Computed values

Task: estimate the RPBE result for Si-site Cu at the symmetric tilt grain boundary with (114) boundary plane and [11̄0] tilt axis in C11b MoSi₂ (solute coverage of one atom per 0.81 nm²) (remark: not checked against measurements).
Answer: solute segregation energy to the energetically preferred site from a substitutional site in bulk MoSi₂ (negative if bound) -1.16 eV

Task: estimate the r²SCAN result for antimony on Si sites in the tetragonal MoSi₂(110) / Ta-terminated WC-type TaN(0001) coincidence interface (solute occupying the most open Si site, one per 0.71 nm², surface cells matched 4:9, rotated by 0.1°, TaN strained 2.8% and 2.5%) (remark: not checked against measurements; an idealized interface, with no sites tried inside the TaN).
Answer: E_seg relative to a substitutional site in bulk MoSi₂ (negative if bound) -0.22 eV

Task: estimate the r²SCAN result for Ti on the Si site at the tetragonal MoSi₂(110)/Si-terminated 3C-SiC(111) coincidence interface (solute occupying the most open Si site, one per 0.71 nm², surface cells matched 4:9, rotated by 0.1°, SiC strained -2% and -2.3%) (remark: not checked against measurements; an idealized interface, with no sites tried inside the SiC).
Answer: E_seg relative to a substitutional site in bulk MoSi₂ (negative if bound) -1.21 eV